Computed values

Calculations on single Cs atom on freestanding pristine hexagonal bilayer SiO<sub>2</sub> (where it lands) with r²SCAN+rVV10 (remark: this method missed its lab check) yield a perpendicular distance from the mid-plane of the sheet of 4.11 angstrom.